First-principles data

At the r2SCAN+rVV10 level, In4As3S(111) [I-42m] shows a surface formation energy of 0.4 J/m^2.
At the r²SCAN level, D019 Fe3Sn(0001) [P6_3/mmc] shows a surface formation energy of 1.5 J/m^2.
According to r2SCAN+rVV10, Ca35NbN12Te18(110) [P1] has a surface formation energy of 0.7 J/m^2.
At the r²SCAN level, the (100) surface of paolovite (Pd2Sn) shows a surface formation energy of 1.1 J/m^2.